* Pb7F12Cl2 [P-6], neutral F vacancy (1-fold site), 42-atom cell: r2SCAN+rVV10 calculated largest energy gap near the Fermi level 2.797 eV, calculated occupied-unoccupied gap 0.630 eV
* bridgmanite (MgSiO3) [Pnma, No. 62]: vdW-DF-cx calculated largest energy gap near the Fermi level 6.181 eV, calculated occupied-unoccupied gap 6.181 eV [observed: MgSiO3 (enstatite, Pbca): band gap 8.8 eV (300 K, normal-incidence specular reflectance)]